compound & case & method & remark & result \\
\hline
the reaction Hf(NH2)Cp2* → Hf(NH2)(Cp)* + (Cp)* on Hf/N-terminated HfN(100) & - & RPBE//rev-vdW-DF2 & the top lies below the separated reactants or products & activation barrier from the adsorbed reactant -0.03 eV \\
SiH₃SiH₂* → SiH₃* + SiH₂* on O-precovered, Si-terminated Mo₃Si(110) (5.9 O/nm²) & cell cross-section 1.35 nm^2 & r2SCAN+rVV10//rev-vdW-DF2 & the same calculation in rev-vdW-DF2 missed its lab check on clean surfaces' barriers; the layer rearranges into a higher form than its reference, and a lower one may exist; an adsorbate has partly split & activation barrier from the adsorbed reactant 0.40 eV \\
reaction Rh(EtCp)(chd)* → Rh(EtCp)* + chd* on Rh(211) & chd: 1,3-cyclohexadiene & rev-vdW-DF2 & this method missed its lab check; an adsorbate's ring lies on the surface, and has nearly left its metal; DFT didn't follow the whole path & activation barrier from the adsorbed reactant 0.13 eV \\
AlBrI₂* → AlBrI* + I* step on Al-terminated D0₂₃-ZrAl₃(110) & - & RPBE//rev-vdW-DF2 & the saddle is mainly another motion than the bond's breaking & activation barrier from the adsorbed reactant 0.01 eV; energy of the transition state relative to the gas-phase reactant -1.55 eV \\
reaction SiH2Cl2* → SiHCl2* + H* on Si-terminated PtSi(011) (axes b < a < c) precovered with 3.8 CH2CHCH2 per nm² & cell cross-section 1.58 nm^2 & optB88-vdW//rev-vdW-DF2 & the same calculation in rev-vdW-DF2 missed its lab check on clean surfaces' barriers & activation barrier from the adsorbed reactant 0.81 eV; reverse activation barrier from the separately adsorbed products 1.60 eV; energy of the transition state relative to the gas-phase reactant 0.24 eV \\
CH₃CH* → CH₃* + CH* on Co/Si-terminated CoSi₂(110) & - & RPBE//rev-vdW-DF2 & - & activation barrier from the adsorbed reactant 1.99 eV \\
the reaction C2H6* → C2H5* + H* on W(110) & - & optB88-vdW//rev-vdW-DF2 & the same calculation in rev-vdW-DF2 missed its lab check & activation barrier from the adsorbed reactant 0.71 eV; energy of the transition state relative to the gas-phase reactant 0.42 eV \\
dissociation of adsorbed HCOOH into adsorbed COOH and H on CO-precovered Ru(0001) (5.9 CO per nm²) & cell cross-section 1.02 nm^2 & r2SCAN+rVV10//rev-vdW-DF2 & the same calculation in rev-vdW-DF2 missed its lab check on clean surfaces' barriers; the barrier may be too high, as the path starts above the reactants' lowest state & activation barrier from the adsorbed reactant 0.35 eV; reverse activation barrier from the separately adsorbed products 1.02 eV; energy of the transition state less that on the clean surface, both relative to the gas 0.12 eV \\